ordered TeI0.5Cl0.5 (No. 12)
functional: r²SCAN
average electron effective mass: 0.30 m_0